First-principles data

crystal & symmetry & case & method & remark & result & measured \\
\hline
clausthalite (PbSe) & - & - & rev-vdW-DF2 & - & net moment 0.00 μB per atom & - \\
SnHfO$_4$ & Cmmm, #65 & - & HSE06 hybrid DFT & - & energy of formation -2.64 eV per atom & - \\
spinel MgY$_2$Se$_4$ & - & (100) face & r2SCAN meta-GGA & may be polar & surface energy 0.72 J/m² & - \\
NaGaW2O8 & P2/c & - & Boltzmann equation in r2SCAN+U & - & share of the lattice thermal conductivity that is tunnelling between modes at 300 K by the Boltzmann equation in r2SCAN+U 11.79 %; ratio of the best direction's lattice thermal conductivity to the worst's at 300 K by the Boltzmann equation in r2SCAN+U 3.01; lattice thermal conductivity in its worst direction at 300 K by the Boltzmann equation in r2SCAN+U 1.92 W/(m K); mean width of the phonons, as a share of their frequency, at 300 K by the Boltzmann equation in r2SCAN+U 2.11 %; mean lattice thermal conductivity at 300 K by the Boltzmann equation in r2SCAN+U 3.48 W/(m K) & - \\
Pt$_4$Y$_3$Ge$_6$ & P2$_1$/m, #11 & - & r2SCAN meta-GGA & - & net moment 0.00 μB per atom & - \\
VFe6Ge & P4/mmm & (100) surface & r2SCAN meta-GGA & - & surface energy 2.16 J/m² & - \\
Co$_2$Fe$_{15}$Dy$_2$C & C2/m, #12 & (100) face & r2SCAN meta-GGA & - & surface energy 2.19 J/m² & - \\
Ni2PdSi4 & C2/m & spin-orbit: if heavy & anisotropic Eliashberg theory in r2SCAN & - & superconducting temperature by anisotropic Eliashberg theory in r2SCAN, with any correction for spin-orbit coupling 0.0 K & - \\
SnGe$_2$Si & I$\bar{4}$2d, #122 & - & perturbation theory (r2SCAN) & - & electronic permittivity, as AMSET was given it 16.2 & - \\
CrTbO$_4$ & I4$_1$/amd, #141 & - & r2SCAN+U & 4f moments left out & net moment 0.17 μB per atom & - \\
α-B2O3 & P3121 & - & Boltzmann equation in the hybrid HSE06 & - & share of the lattice thermal conductivity that is tunnelling between modes at 300 K by the Boltzmann equation in HSE06 5.72 %; ratio of the best direction's lattice thermal conductivity to the worst's at 300 K by the Boltzmann equation in HSE06 2.44; lattice thermal conductivity in its worst direction at 300 K by the Boltzmann equation in HSE06 3.57 W/(m K); mean width of the phonons, as a share of their frequency, at 300 K by the Boltzmann equation in HSE06 1.51 %; mean lattice thermal conductivity in HSE06 at 300 K 6.98 W/(m K) & B2O3 (amorphous): thermal conductivity 0.58 W/(m K) (300 K) \\
TaRu$_2$Ba$_3$O$_9$ & P6$_3$/mmc, #194 & - & r2SCAN meta-GGA & - & resistivity times mean free path 108.9 10⁻¹⁶ Ω m²; resistivity times mean free path, along the best axis 98.5 10⁻¹⁶ Ω m²; resistivity times mean free path, along the worst axis 138.2 10⁻¹⁶ Ω m²; spin polarisation of the current, negative for the minority spin -96 % & - \\
SnGa$_4$Sb$_2$Te & I$\bar{4}$2m, #121 & - & Boltzmann equation in r2SCAN+rVV10 & - & share of the lattice thermal conductivity that is tunnelling between modes at 300 K by the Boltzmann equation in r2SCAN 1.08 %; ratio of the best direction's lattice thermal conductivity to the worst's at 300 K by the Boltzmann equation in r2SCAN 1.10; lattice thermal conductivity in its worst direction at 300 K by the Boltzmann equation in r2SCAN 13.46 W/(m K); mean width of the phonons, as a share of their frequency, at 300 K by the Boltzmann equation in r2SCAN 0.75 %; mean lattice thermal conductivity at 300 K by the Boltzmann equation in r2SCAN 14.34 W/(m K) & - \\
MoCaO$_3$ & Pnma, #62 & - & r2SCAN+U & - & density 5.10 g/cm³; energy above competing phases 6 meV/atom & density 5.171 g/cm³ (perovskite type, X-ray cell volume) \\
CuY$_5$Te$_4$ & I4/m, #87 & - & HSE06 hybrid DFT & - & calculated band gap 0.00 eV & - \\
TaTiGdO$_6$ & P312, #149 & - & r2SCAN+U & - & lowest optical vibration at Γ 24 cm⁻¹ & - \\